{"compound": "FeCuF₆", "space_group": "R-3", "method": "r²SCAN+U", "NV (300 K) [cm⁻³]": 2.4e+20, "VB1–VB2 splitting in the spin channel of the VBM [eV]": 0.09, "magnitude of the VBM offset between spin channels [eV]": 0.25}
{"compound": "Cr₃CoP₆Te₂O₂₄", "space_group": "P1", "method": "r²SCAN+U", "NV (300 K) [cm⁻³]": 7.9e+20, "VB1–VB2 splitting in the spin channel of the VBM [eV]": 0.01, "magnitude of the VBM offset between spin channels [eV]": 0.35}
{"compound": "SrNiReO6", "space_group": "C2", "method": "r²SCAN+U", "NV (300 K) [cm⁻³]": 3.8e+20, "VB1–VB2 splitting in the spin channel of the VBM [eV]": 0.51, "magnitude of the VBM offset between spin channels [eV]": 0.33}
{"compound": "CrIn₂PbF₈", "space_group": "P-1", "method": "r²SCAN+U", "NV (300 K) [cm⁻³]": 1.4e+21, "VB1–VB2 splitting in the spin channel of the VBM [eV]": 0.43, "magnitude of the VBM offset between spin channels [eV]": 0.87}
{"compound": "Al₃Ca₆Si₈N₁₈", "space_group": "P1", "method": "r2SCAN", "NV (300 K) [cm⁻³]": 1.6e+20, "VB1–VB2 splitting in the spin channel of the VBM [eV]": 0.21, "magnitude of the VBM offset between spin channels [eV]": 0.07}
{"compound": "UK₃I₂Br₆", "space_group": "C2/m", "method": "r²SCAN+U", "NV (300 K) [cm⁻³]": 6.9e+20, "VB1–VB2 splitting in the spin channel of the VBM [eV]": 0.00, "magnitude of the VBM offset between spin channels [eV]": 0.01}
{"compound": "VFr₂Cl₆", "space_group": "I4/mmm", "method": "r²SCAN+U+rVV10", "NV (300 K) [cm⁻³]": 3.3e+20, "VB1–VB2 splitting in the spin channel of the VBM [eV]": 0.36, "magnitude of the VBM offset between spin channels [eV]": 0.42}
{"compound": "CsNpSe2", "space_group": "P63/mmc", "method": "r²SCAN+rVV10", "NV (300 K) [cm⁻³]": 2.1e+19, "VB1–VB2 splitting in the spin channel of the VBM [eV]": 0.00, "magnitude of the VBM offset between spin channels [eV]": 1.85}
{"compound": "Ag2CuP4O12", "space_group": "C2/c", "method": "r2SCAN", "NV (300 K) [cm⁻³]": 7.7e+20, "VB1–VB2 splitting in the spin channel of the VBM [eV]": 0.00, "magnitude of the VBM offset between spin channels [eV]": 0.01}
{"compound": "NpIn₂Br₄F₂", "space_group": "C2/m", "method": "r²SCAN+rVV10", "NV (300 K) [cm⁻³]": 4.2e+19, "VB1–VB2 splitting in the spin channel of the VBM [eV]": 0.13, "magnitude of the VBM offset between spin channels [eV]": 0.14}
{"compound": "cerium(III) oxychloride", "space_group": "P4/nmm", "method": "r²SCAN+U", "NV (300 K) [cm⁻³]": 4.9e+20, "VB1–VB2 splitting in the spin channel of the VBM [eV]": 0.03, "magnitude of the VBM offset between spin channels [eV]": 2.80}
{"compound": "Cd2NiPaO6", "space_group": "C2/m", "method": "r²SCAN+U", "NV (300 K) [cm⁻³]": 2.7e+19, "VB1–VB2 splitting in the spin channel of the VBM [eV]": 0.80, "magnitude of the VBM offset between spin channels [eV]": 0.60}